Simulation summary

Crystal, Space group, Functional, Remark, Result
TlP5, Pmc21, HSE06 + spin-orbit coupling, -, intrinsic σ/τ at 900 K 0.00027 ×10¹⁸ per Ω m s
Ti2NiRuSb2, I-42d, r2SCAN + spin-orbit coupling, "The undoped crystal's own electrons and holes change the coefficient by 10 μV/K or more up to 10¹⁹ per cm³ at 600 K and up to 10²⁰ at 900 K, and the second set's often at heavier doping and lower temperature too. Those values, of which some even have their sign reversed, hang on the gap, and on giving electrons and holes the same relaxation time. HSE06 gives these bands a gap of 0.75 eV", intrinsic electrical conductivity in the a direction divided by the relaxation time at 300 K 0.00022 ×10¹⁸ per Ω m s; intrinsic electrical conductivity in the a direction divided by the relaxation time at 600 K 0.068 ×10¹⁸ per Ω m s; intrinsic electrical conductivity in the a direction divided by the relaxation time at 900 K 0.64 ×10¹⁸ per Ω m s; relaxation-time-normalized electrical conductivity of the undoped crystal parallel to the c axis at 300 K 0.00017 ×10¹⁸ per Ω m s; relaxation-time-normalized electrical conductivity of the undoped crystal parallel to the c axis at 600 K 0.049 ×10¹⁸ per Ω m s; relaxation-time-normalized electrical conductivity of the undoped crystal parallel to the c axis at 900 K 0.43 ×10¹⁸ per Ω m s
cubic In5AgS8, -, r2SCAN + spin-orbit coupling, "The undoped crystal's own electrons and holes change the coefficient by 10 μV/K or more up to 10¹⁹ per cm³ at 600 K and up to 10²⁰ at 900 K, and the second set's often at heavier doping and lower temperature too. Those values, of which some even have their sign reversed, hang on the gap, and on giving electrons and holes the same relaxation time. r2SCAN usually makes a gap too narrow. HSE06 gives these bands a gap of 0.95 eV", intrinsic σ/τ at 300 K 0.0014 ×10¹⁸ per Ω m s; intrinsic σ/τ at 600 K 0.22 ×10¹⁸ per Ω m s; intrinsic σ/τ at 900 K 1.2 ×10¹⁸ per Ω m s
erniggliite (SnTl2As2S6), -, r2SCAN + spin-orbit coupling, "The undoped crystal's own electrons and holes change the coefficient by 10 μV/K or more up to 10¹⁸ per cm³ at 900 K, and the second set's often at heavier doping and lower temperature too. Those values hang on the gap, and on giving electrons and holes the same relaxation time. r2SCAN usually makes a gap too narrow. HSE06 gives these bands a gap of 1.64 eV", intrinsic electrical conductivity in the a direction divided by the relaxation time at 900 K 0.0063 ×10¹⁸ per Ω m s; relaxation-time-normalized electrical conductivity of the undoped crystal parallel to the c axis at 900 K 0.0034 ×10¹⁸ per Ω m s
SrPdF4, I4/mcm, r2SCAN + spin-orbit coupling, "The undoped crystal's own electrons and holes change the coefficient by 10 μV/K or more up to 10¹⁸ per cm³ at 900 K, and the second set's often at heavier doping and lower temperature too. Those values hang on the gap, and on giving electrons and holes the same relaxation time. r2SCAN usually makes a gap too narrow. HSE06 gives these bands a gap of 3.58 eV; The holes are so heavy that they may hop rather than move in bands, which the calculation assumes", intrinsic σ/τ at 900 K 0.00063 ×10¹⁸ per Ω m s
iridarsenite (iridium diarsenide), -, HSE06 + spin-orbit coupling, -, intrinsic σ/τ at 600 K 3.7e-05 ×10¹⁸ per Ω m s; intrinsic σ/τ at 900 K 0.0053 ×10¹⁸ per Ω m s
spinel SnInCuS4, Imma, HSE06 + spin-orbit coupling, -, intrinsic σ/τ at 900 K 0.0050 ×10¹⁸ per Ω m s
GaGeSe, R-3m, HSE06 + spin-orbit coupling, -, intrinsic electrical conductivity in the a direction divided by the relaxation time at 600 K 0.00023 ×10¹⁸ per Ω m s; intrinsic electrical conductivity in the a direction divided by the relaxation time at 900 K 0.010 ×10¹⁸ per Ω m s; relaxation-time-normalized electrical conductivity of the undoped crystal parallel to the c axis at 600 K 0.00027 ×10¹⁸ per Ω m s; relaxation-time-normalized electrical conductivity of the undoped crystal parallel to the c axis at 900 K 0.011 ×10¹⁸ per Ω m s
ZnSrSbF, P4/nmm, r2SCAN + spin-orbit coupling, "The undoped crystal's own electrons and holes change the coefficient by 10 μV/K or more up to 10¹⁹ per cm³ at 300 K, up to 10²⁰ at 600 K and up to 10²⁰ at 900 K, and the second set's often at heavier doping and lower temperature too. Those values, of which some even have their sign reversed, hang on the gap, and on giving electrons and holes the same relaxation time. r2SCAN usually makes a gap too narrow. HSE06 gives these bands a gap of 0.35 eV", intrinsic σ/τ at 300 K 2.5 ×10¹⁸ per Ω m s; intrinsic σ/τ at 600 K 5.7 ×10¹⁸ per Ω m s; intrinsic σ/τ at 900 K 9.4 ×10¹⁸ per Ω m s
In2SiTe6, C2/c, r2SCAN + spin-orbit coupling, "The undoped crystal's own electrons and holes change the coefficient by 10 μV/K or more up to 10¹⁹ per cm³ at 900 K, and the second set's often at heavier doping and lower temperature too. Those values, of which some even have their sign reversed, hang on the gap, and on giving electrons and holes the same relaxation time. r2SCAN usually makes a gap too narrow. HSE06 gives these bands a gap of 1.22 eV", intrinsic σ/τ at 600 K 0.0022 ×10¹⁸ per Ω m s; intrinsic σ/τ at 900 K 0.057 ×10¹⁸ per Ω m s
potassium silver selenide (KAgSe), P4/nmm, r2SCAN + spin-orbit coupling, "The undoped crystal's own electrons and holes change the coefficient by 10 μV/K or more up to 10¹⁸ per cm³ at 900 K, and the second set's often at heavier doping and lower temperature too. Those values hang on the gap, and on giving electrons and holes the same relaxation time. r2SCAN usually makes a gap too narrow. HSE06 gives these bands a gap of 1.34 eV", intrinsic electrical conductivity in the a direction divided by the relaxation time at 600 K 0.00096 ×10¹⁸ per Ω m s; intrinsic electrical conductivity in the a direction divided by the relaxation time at 900 K 0.031 ×10¹⁸ per Ω m s; relaxation-time-normalized electrical conductivity of the undoped crystal parallel to the c axis at 600 K 0.00065 ×10¹⁸ per Ω m s; relaxation-time-normalized electrical conductivity of the undoped crystal parallel to the c axis at 900 K 0.022 ×10¹⁸ per Ω m s
HgCu2GeTe3S, Cm, r2SCAN + spin-orbit coupling, "The undoped crystal's own electrons and holes change the coefficient by 10 μV/K or more up to 10²⁰ per cm³ at 300 K, up to 10²⁰ at 600 K and up to 10²⁰ at 900 K, and the second set's often at heavier doping and lower temperature too. Those values, of which some even have their sign reversed, hang on the overlap, and on giving electrons and holes the same relaxation time. r2SCAN can close a real gap. HSE06 gives these bands a gap of 0.27 eV", "σ3/τ (undoped, 300 K) 3.0 ×10¹⁸ per Ω m s; σ3/τ (undoped, 600 K) 4.4 ×10¹⁸ per Ω m s; σ3/τ (undoped, 900 K) 6.7 ×10¹⁸ per Ω m s"
AgSrSeF, P4/nmm, r2SCAN + spin-orbit coupling, -, intrinsic electrical conductivity in the a direction divided by the relaxation time at 900 K 0.00082 ×10¹⁸ per Ω m s; relaxation-time-normalized electrical conductivity of the undoped crystal parallel to the c axis at 900 K 0.00041 ×10¹⁸ per Ω m s
anti-Ruddlesden-Popper Bi2Ba4O, -, r2SCAN + spin-orbit coupling, "The undoped crystal's own electrons and holes change the coefficient by 10 μV/K or more up to 10¹⁸ per cm³ at 600 K and up to 10¹⁹ at 900 K, and the second set's often at heavier doping and lower temperature too. Those values hang on the gap, and on giving electrons and holes the same relaxation time. r2SCAN usually makes a gap too narrow. HSE06 gives these bands a gap of 0.48 eV", intrinsic electrical conductivity in the a direction divided by the relaxation time at 300 K 0.0015 ×10¹⁸ per Ω m s; intrinsic electrical conductivity in the a direction divided by the relaxation time at 600 K 0.12 ×10¹⁸ per Ω m s; intrinsic electrical conductivity in the a direction divided by the relaxation time at 900 K 0.67 ×10¹⁸ per Ω m s; relaxation-time-normalized electrical conductivity of the undoped crystal parallel to the c axis at 300 K 0.00014 ×10¹⁸ per Ω m s; relaxation-time-normalized electrical conductivity of the undoped crystal parallel to the c axis at 600 K 0.013 ×10¹⁸ per Ω m s; relaxation-time-normalized electrical conductivity of the undoped crystal parallel to the c axis at 900 K 0.082 ×10¹⁸ per Ω m s
GaBa2SbO, P2_1/m, r2SCAN + spin-orbit coupling, "The undoped crystal's own electrons and holes change the coefficient by 10 μV/K or more up to 10¹⁹ per cm³ at 600 K and up to 10²⁰ at 900 K, and the second set's often at heavier doping and lower temperature too. Those values, of which some even have their sign reversed, hang on the gap, and on giving electrons and holes the same relaxation time. r2SCAN usually makes a gap too narrow. HSE06 gives these bands a gap of 0.51 eV", "σ3/τ (undoped, 300 K) 0.00098 ×10¹⁸ per Ω m s; σ3/τ (undoped, 600 K) 0.071 ×10¹⁸ per Ω m s; σ3/τ (undoped, 900 K) 0.35 ×10¹⁸ per Ω m s"
ordered Mg0.5Hg0.5Se, Pmn2_1, r2SCAN + spin-orbit coupling, "The undoped crystal's own electrons and holes change the coefficient by 10 μV/K or more up to 10¹⁸ per cm³ at 900 K, and the second set's often at heavier doping and lower temperature too. Those values hang on the gap, and on giving electrons and holes the same relaxation time. r2SCAN usually makes a gap too narrow. HSE06 gives these bands a gap of 1.28 eV", intrinsic σ/τ at 600 K 0.0010 ×10¹⁸ per Ω m s; intrinsic σ/τ at 900 K 0.028 ×10¹⁸ per Ω m s
bismuth zinc palladium oxide (Bi2ZnPdO6), R3, r2SCAN + spin-orbit coupling, "The undoped crystal's own electrons and holes change the coefficient by 10 μV/K or more up to 10¹⁸ per cm³ at 600 K and up to 10¹⁹ at 900 K, and the second set's often at heavier doping and lower temperature too. Those values, of which some even have their sign reversed, hang on the gap, and on giving electrons and holes the same relaxation time. r2SCAN usually makes a gap too narrow. HSE06 gives these bands a gap of 1.74 eV", intrinsic σ/τ at 600 K 0.0028 ×10¹⁸ per Ω m s; intrinsic σ/τ at 900 K 0.091 ×10¹⁸ per Ω m s
Ba3Sr3As4P2, P-62m, r2SCAN + spin-orbit coupling, "The undoped crystal's own electrons and holes change the coefficient by 10 μV/K or more up to 10¹⁸ per cm³ at 600 K and up to 10¹⁹ at 900 K, and the second set's often at heavier doping and lower temperature too. Those values, of which some even have their sign reversed, hang on the gap, and on giving electrons and holes the same relaxation time. r2SCAN usually makes a gap too narrow. HSE06 gives these bands a gap of 0.87 eV", intrinsic electrical conductivity in the a direction divided by the relaxation time at 300 K 1.5e-05 ×10¹⁸ per Ω m s; intrinsic electrical conductivity in the a direction divided by the relaxation time at 600 K 0.0084 ×10¹⁸ per Ω m s; intrinsic electrical conductivity in the a direction divided by the relaxation time at 900 K 0.085 ×10¹⁸ per Ω m s; relaxation-time-normalized electrical conductivity of the undoped crystal parallel to the c axis at 300 K 8.5e-05 ×10¹⁸ per Ω m s; relaxation-time-normalized electrical conductivity of the undoped crystal parallel to the c axis at 600 K 0.054 ×10¹⁸ per Ω m s; relaxation-time-normalized electrical conductivity of the undoped crystal parallel to the c axis at 900 K 0.66 ×10¹⁸ per Ω m s
terbium rhodium silicide (TbRhSi3), I4mm, r2SCAN + spin-orbit coupling, "The undoped crystal's own electrons and holes change the coefficient by 10 μV/K or more up to 10²¹ per cm³ at 300 K, up to 10²¹ at 600 K and up to 10²¹ at 900 K, and the second set's often at heavier doping and lower temperature too. Those values hang on the overlap, and on giving electrons and holes the same relaxation time. In the DFT code and without spin-orbit coupling, HSE06 gives these bands no gap", intrinsic electrical conductivity in the a direction divided by the relaxation time at 300 K 430 ×10¹⁸ per Ω m s; intrinsic electrical conductivity in the a direction divided by the relaxation time at 600 K 430 ×10¹⁸ per Ω m s; intrinsic electrical conductivity in the a direction divided by the relaxation time at 900 K 430 ×10¹⁸ per Ω m s; relaxation-time-normalized electrical conductivity of the undoped crystal parallel to the c axis at 300 K 330 ×10¹⁸ per Ω m s; relaxation-time-normalized electrical conductivity of the undoped crystal parallel to the c axis at 600 K 330 ×10¹⁸ per Ω m s; relaxation-time-normalized electrical conductivity of the undoped crystal parallel to the c axis at 900 K 330 ×10¹⁸ per Ω m s
strontium gallium oxide (Sr3Ga2O6), I4/mmm, r2SCAN + spin-orbit coupling, -, intrinsic electrical conductivity in the a direction divided by the relaxation time at 900 K 0.00014 ×10¹⁸ per Ω m s; relaxation-time-normalized electrical conductivity of the undoped crystal parallel to the c axis at 900 K 2.4e-05 ×10¹⁸ per Ω m s
TeS2 (tellurium disulfide), C2, r2SCAN + spin-orbit coupling, -, intrinsic σ/τ at 600 K 4.6e-05 ×10¹⁸ per Ω m s; intrinsic σ/τ at 900 K 0.0052 ×10¹⁸ per Ω m s
lithium tantalum oxide (Li2TaO3), C2/m, HSE06 + spin-orbit coupling, -, "intrinsic electrical conductivity in the most conductive direction divided by the relaxation time at 900 K 0.0016 ×10¹⁸ per Ω m s; undoped electrical conductivity normalised by relaxation time τ (second principal axis, 900 K) 0.0011 ×10¹⁸ per Ω m s; σ3/τ (undoped, 900 K) 0.00094 ×10¹⁸ per Ω m s"
Ag2SiSe3, Cmc2_1, r2SCAN + spin-orbit coupling, "The undoped crystal's own electrons and holes change the coefficient by 10 μV/K or more up to 10¹⁸ per cm³ at 900 K, and the second set's often at heavier doping and lower temperature too. Those values hang on the gap, and on giving electrons and holes the same relaxation time. r2SCAN usually makes a gap too narrow. HSE06 gives these bands a gap of 1.47 eV", intrinsic electrical conductivity in the a direction divided by the relaxation time at 600 K 0.00046 ×10¹⁸ per Ω m s; intrinsic electrical conductivity in the a direction divided by the relaxation time at 900 K 0.016 ×10¹⁸ per Ω m s; ratio of b-axis electrical conductivity to relaxation time at 600 K without doping 0.00037 ×10¹⁸ per Ω m s; ratio of b-axis electrical conductivity to relaxation time at 900 K without doping 0.014 ×10¹⁸ per Ω m s; relaxation-time-normalized electrical conductivity of the undoped crystal parallel to the c axis at 600 K 0.00066 ×10¹⁸ per Ω m s; relaxation-time-normalized electrical conductivity of the undoped crystal parallel to the c axis at 900 K 0.024 ×10¹⁸ per Ω m s
WSe2 (tungsten diselenide), P-6m2, HSE06 + spin-orbit coupling, -, intrinsic electrical conductivity in the a direction divided by the relaxation time at 900 K 0.0020 ×10¹⁸ per Ω m s